DFT results

Formula  Functional  Activation energy relative to the separately adsorbed reactants [eV]
step from cyclo[C(CHCH)CHCHCHCHCH]* and O* (initial state) to cyclo[C(CHCH)CCHCHCHCH]* and OH* (final state) on the Ru(10-15) facet  RPBE//rev-vdW-DF2  2.04